Task: estimate the LDA on r²SCAN+rVV10 geometries result for a free-standing (-111) film of 6 cation layers cut from monoclinic (P21/c) HfO2 (bare, doped with 1 Be for Hf and 1 O vacancy per 44 Å² cell, dopants in the middle layers) (remark: not checked against measurements).
Answer: solution energy (taking up wurtzite BeO and giving off monoclinic HfO2) 3.309 eV per Be and absolute difference in vacuum-level step between the doped and undoped films 0.35 eV